## ThSn (Fm-3m)
DFT (r2SCAN) results
total magnetic moment per atom: 0.0 Bohr magnetons per atom